At the ωB97X-D3(BJ) level, the gas-phase formation of Ta(SiCl3)Cl4 and SiCl4 from TaCl5 and Si2Cl6 by silylation shows a Ta-Si bond length in the first product (bond formed by the reaction) of 2.56 angstrom, a MBO(Ta–Si) for the new bond in the first product of 0.85, a partial atomic charge (Hirshfeld) on Ta in product 1 of 0.47 e, a newly formed Si–Cl bond distance in product 2 of 2.02 angstrom, a MBO(Si–Cl) for the new bond in the second product of 1.25 and a Hirshfeld partial charge q(Si) in the second product of 0.34 e.

According to scalar-relativistic PBE0, the Be + Au system (two neutral atoms in free space) (lowest electronic state found, relative to the separate atoms) (remark: not checked against measurements) has an E_int at R = 0.45 Å of 701.8 eV, an E_int at R = 0.5 Å of 515.3 eV, an E_int at R = 0.6 Å of 294.5 eV, an E_int at R = 0.7 Å of 176.9 eV, an E_int at R = 0.8 Å of 108.6 eV and an E_int at R = 0.9 Å of 66.20 eV.

According to r2SCAN+rVV10, the reaction Si-O + H2O → Si-OH + H-O of one molecule with one Si-O bond in SiO2 in a low-density amorphous state (at one 1.63 Å bond picked as typical, with the attacked Si bonded to 4 O, and the leaving O to 2 Si at an angle of 136° to the bond, in the product) (remark: the glass is a bond-switching model) has a Bader charge on Si at the site of attack of 3.26 e, an AIM charge on the departing oxygen atom of -1.49 e, a Bader charge of the oxygen from the molecule of -1.46 e and an atoms-in-molecules (AIM) net charge of the transferred hydrogen of 0.68 e.

At the rev-vdW-DF2 level, the reaction TaBr5(g) + Si2Cl6(g) + 11/2 H2(g) → TaSi2(s) + 5 HBr(g) + 6 HCl(g) (remark: this method missed its lab check, putting depositions too far uphill) shows a ΔEel for the reaction of 6.88 eV, a Gibbs reaction energy at 200 °C, all gases at 1 bar each of 4.27 eV, a Gibbs reaction energy at 300 °C, all gases at 1 bar each of 3.75 eV and a Gibbs reaction energy at 400 °C, all gases at 1 bar each of 3.24 eV.

According to PBE0-D3(BJ)/SMD//B3LYP-D4 with no outer waters and a literature proton hydration energy, the aqueous equilibrium [Fe(C2H9N2)(OH)(H2O)4]³⁺ ⇌ [Fe(C2H8N2)(OH)(H2O)3]²⁺ + H2O + H⁺ (ligand, in any protonation state: ethylenediamine) (remark: the same calculation in ωB97M-V/SMD missed its lab check; the method's mean absolute error on like measurements is 4.1 log units) has a dissociation constant (pKa, 25 °C) of -0.6.

According to transition-state theory on r2SCAN+rVV10, MoO2Cl2 adsorbed on a full inhibitor layer of butylphosphonic acid (bound by BuPO3H2 → PC4H10O3* + ½ H2; 5.7 per nm²) on clean (0001) facet of Ru (1.57 nm² cell) (remark: not checked against measurements; the adsorbed precursor is ionized, so this holds only at about one per cell; the reference layer relaxed to a lower form; with estimated vibrations) has a kB T² d ln k_des/dT for molecular desorption at 400 °C of 0.79 eV, a lg(A/s⁻¹) for desorption of the undissociated molecule, T = 400 °C of 16.4, a log10 of the molecular desorption rate constant in s⁻¹ at 250 °C of 8.8, a log10 of the molecular desorption rate constant in s⁻¹ at 400 °C of 10.5 and a log10 of the molecular desorption rate constant in s⁻¹ at 550 °C of 11.6.

At the RPBE//r2SCAN+rVV10 level, the reaction SnH3* → SnH* + H2(g) (elimination from an adsorbed fragment; the group's H leaves with one of its own H atoms) at the two atoms of one dimer (Si-SnH3 and Si-H) on otherwise hydrogen-covered silicon (001)-(2×1) surface (2.36 nm² cell) (remark: not checked against measurements; a higher saddle may lie on the way; a lower path may exist; the surface rearranged as it relaxed) shows an activation barrier of 1.22 eV and a reverse reaction barrier relative to the adsorbed product state of 0.79 eV.

According to GGA-PBEsol, the polar Pca2₁ phase of HfO2 with 3.12 cat.% Ti (stress-free, one quasi-random Hf31TiO64 cell) has an orientationally averaged static dielectric constant, clamped cell of 23.4, a long-axis (a) static dielectric constant, strain-clamped of 20.9, a low-frequency dielectric constant along [010], clamped cell of 26.0 and an ε33^S (static, polar axis c) of 23.3.

According to r2SCAN+rVV10, P21/c-phase ZrO2 doped with vanadium (12.5% of cation sites), charge-balanced by cation vacancies (3.12% of cation sites) (stress-free, one quasi-random Zr27V4O64 cell) (remark: not checked against measurements) has a theoretical bandgap (counting any defect levels) of 2.49 eV.

According to harmonic transition-state theory on r2SCAN+rVV10//rev-vdW-DF2, the reaction SiHF3(a) → SiHF2(a) + F(a) on IrSi(011), Si termination, b < a < c axis convention (remark: the same calculation in rev-vdW-DF2 missed its lab check on barriers; the path may rise further; only an estimate, as no saddle converged; further bonds break past the saddle) has a base-10 logarithm of the forward reaction rate constant in s⁻¹ at 200 °C of 11.4, a base-10 logarithm of the forward reaction rate constant in s⁻¹ at 300 °C of 11.4, a base-10 logarithm of the forward reaction rate constant in s⁻¹ at 400 °C of 11.5, a log10 of the backward rate constant in site⁻¹ s⁻¹ at 300 °C and unit coverages of -2.9 and a log10 γ at 300 °C, γ = reaction probability per gas-surface collision of -1.2.

At the PBEsol on r2SCAN+rVV10 geometries level, rutile-type TiO2 with 2 substitutional Al on the Ti sublattice and 1 vacancy on the O sublattice per 8-formula-unit cell (lowest arrangement found, (101) film clamped to the lattice of SnO2, space group P1, the ideal rutile cell's axes) (remark: this method missed its lab check) shows a high-frequency dielectric constant along a of 5.07, an ε∞ along b of 5.13 and an ε∞ along c of 6.29.

According to ωB97M-V//ωB97X-D3(BJ), the gas-phase dissociation GeH2Br → GeH2 + Br (remark: not checked against measurements) has a D_0 of 2.33 eV.

At the r²SCAN level, an O atom (neighbours Ga at 1.85 Å (which has 4 O), Ga at 1.89 Å (4 O), Ga at 1.97 Å (3 O); 3.5 Å from the defect) at an O vacancy holding one H (charge 0; as H on metal; the missing O was bonded to 1 Ga and 3 Zn; nearest metals Ga at 1.6 Å, Zn at 2.0 Å, Zn at 2.1 Å, Zn at 2.8 Å and Ga at 3.2 Å) in amorphous Ga-Zn-O with Ga:Zn = 1:5 (remark: a learned potential made the glass; this form is never the stable one in HSE06) shows a l = 0 component of the spin population in the atom's PAW augmentation sphere of 0.006 electrons and a p contribution to the atom's net spin in its projector augmented-wave (PAW) sphere of 0.034 electrons.

At the HSE level, wz-AlN with a cation-site B concentration of 2.08% (stress-free, one quasi-random Al47BN48 cell) shows an ε11^S (static, ⊥ c) of 7.82 and a static dielectric constant along c at fixed strain of 9.22.

At the ωB97M-V//ωB97X-D3(BJ) level, the gas-phase dissociation SbEtCl2⁺ → SbEtCl + Cl⁺ (remark: not checked against measurements) shows a fragmentation energy at 0 K of 7.40 eV.

According to r²SCAN, an O atom (neighbours Zn at 2.01 Å (which has 4 O), In at 2.11 Å (5 O), In at 2.17 Å (7 O), In at 2.30 Å (6 O); 2.51 Å from the defect) at an O vacancy (charge +2; the missing O was bonded to 2 In and 1 Zn; nearest metals Zn at 2.0 Å, In at 2.4 Å, In at 2.5 Å, In at 3.4 Å and In at 3.5 Å) in a-InGaZnO (In:Ga:Zn = 5:1:3) (remark: such values missed their lab check; a learned potential made the glass; the sign means little, as η is near 1) has a C_Q (e²qQ/h) of ¹⁷O of 2.19 MHz and an asymmetry parameter η of the electric field gradient tensor of 0.91.

At the GGA-PBEsol level, V2H in C2/m (r2SCAN structure, axes b < a < c) (remark: the lattice has imaginary phonons at 295 K in one or more functionals) shows a resistivity times electron mean free path (same λ for all states, from the directional mean of the conductivity) of 6.90 ×10⁻¹⁶ Ω m².

According to r²SCAN, an O atom (bonded to 2 In and 1 Ga; 2.89 Å from the defect) at interstitial H (charge +1; as a hydroxyl; nearest metals Zn at 2.4 Å, In at 2.5 Å, In at 2.7 Å, Ga at 3.0 Å and In at 3.0 Å) in amorphous In-Ga-Zn oxide (In:Ga:Zn = 3:1:2) (remark: not checked against measurements; a learned potential made the glass; without the cell's charged background, about 0.2 eV higher per unit of positive charge; with the core hole its sign may differ) has a ΔEB(O 1s, initial state) with respect to the pristine-film O average of -0.05 eV and an O 1s binding energy shift in the initial-state approximation, relative to the same atom without the defect of 0.06 eV.

At the r²SCAN level, an O atom (bonded to 3 Ga at 1.84 to 1.98 Å) in glassy Ga2O3 (defect-free, quenched sample 2) (remark: such values missed their lab check; a learned potential made the glass) shows a C_Q (e²qQ/h) of ¹⁷O of 5.11 MHz and an asymmetry parameter η of the electric field gradient tensor of 0.38.

At the HSE level, O-deficient site (V_O) with added H close to the a-Al2O3/a-InGa3Zn2O8 interface (4.9 Å into the amorphous InGa3Zn2O8 from interface 1) (remark: one site in one model; the glass itself may hold the carrier; the passivant doesn't stay bonded at the defect; includes a wider rearrangement of the stack; its depth differs with its charge; this method missed its lab check) shows an Et − Ev (+3/+1), a-InGa3Zn2O8 of 2.78 eV.

At the r2SCAN on HSE06 geometries level, the Sn_Ga–V_Ga complex in InGaZnO4 in P2/m (Ga and Zn ordered in rows, charge -1, spin 1/2, about C1 symmetry, nucleus: Zn with 4 O at 1.91 to 1.98 Å, 2.3 Å from the atom with the most spin) (remark: this charge is never the stable one; the isotropic part lacks core polarization) shows a ⁶⁷Zn Fermi contact parameter a of -29.6 MHz and an axial component (A∥ − A_iso)/2 of the ⁶⁷Zn hyperfine tensor of 5.18 MHz.

According to r2SCAN on r2SCAN+rVV10 geometries, a surface O atom (bonded to H and 2 La; accepting an H bond from O; level with the surface's top heavy atom) of hydroxylated h-La2O3(0001) with 10.0 OH nm⁻² (remark: one of several forms of this termination; the surface is metastable, as it has a lower form; a little less sure, as it converged slowly) has a net Bader charge of the core-ionized oxygen atom, core-hole charge included of -0.82 e.

At the ωB97M-V without VV10//ωB97X-D3(BJ) level, gaseous RhCl2Br (name: bromodichlororhodium) (remark: a ground state's spin is unsure) shows a μ of 2.20 D.

According to PBEsol at r2SCAN's lattice, Si_Al in α-Al2O3 in R-3c (charge +1, C3 symmetry, atom: the defect's Si, with 6 O as neighbours) has a highest local vibrational mode (LVM) frequency with only this atom allowed to move of 524 cm⁻¹.

According to HSE06-D3(BJ)//r2SCAN+rVV10, the reaction N-H* + MoCp2H2 → N-MoH(C5H5)2* + H2 (MoCp2H2 = bis(cyclopentadienyl)dihydridomolybdenum) on (3 NH2 + 1 NH3) per 4 top Al atoms on AlN(0001) (1.00 nm² cell) (remark: not checked against measurements; other bonds change too; the polar slab has an unscreened field) has a reaction energy between isolated reactants and isolated products of 1.90 eV.

At the PBEsol + defect scattering theory level, off-center C on the Rh site in RhAl in Pm-3m (remark: not checked against measurements; may not be converged with the cell's size) shows a Δρ0/c in the dilute limit of 36.0 μΩ cm per at.%.

At the ωB97M-V//ωB97X-D3(BJ) level, dissociative electron capture by gaseous W(CO)3(NH3) to form the W(CO)3⁻ anion and neutral NH3 (remark: not checked against measurements) shows a 0 K thermochemical threshold energy of -0.08 eV.

According to HSE, Si dangling bond back-bonded to two Si and one O near the interface of the ZrO2/SiO2/Si(001) stack (0.5 Å into the Si from interface 4, the lower (001) face of Si against SiO2) (remark: one site in one model; shallow levels aren't counted) has a stable defect charge at EF − EV = 0, with EV that of Si of 1 e and a stable charge state at the Si CBM of -1 e.

At the ωB97M-V//ωB97X-D3(BJ) level, the gas-phase dissociative ionization e⁻ + Sn(iPr) → Sn⁺ + iPr + 2 e⁻ (remark: not checked against measurements) shows a 0 K thermochemical threshold energy of 8.88 eV.

At the HSE06 ΔSCF on r2SCAN geometries level, Li_i in hexagonal GaN (charge +1, atom: Ga with 4 N at 1.89 to 2.01 Å and 1 Li at 2.32 Å, 2.3 Å from the defect) (remark: such values missed their lab check, which had only other elements) shows a Ga 2p XPS chemical shift relative to the defect-free host of 0.65 eV.

According to DD-r2SCAN, Ir_i in cubic GaAs (net spin 1 μB at charge +2 and 2 μB at charge +1) (remark: the spin is unsure; such barriers missed their lab check, and real ones can be far lower) has a classical electron-capture energy barrier from the crossing of the configuration-coordinate curves, initial charge +2 of 2.48 eV and a Marcus barrier for hole capture in charge state +1 of 0.02 eV.

At the r2SCAN-D4//ωB97X-D3(BJ) level, the gas-phase dissociative ionization e⁻ + SnCpMe3 → SnCpMe2 + CH3⁺ + 2 e⁻ (remark: not checked against measurements) shows a 0 K thermochemical threshold energy of 12.73 eV.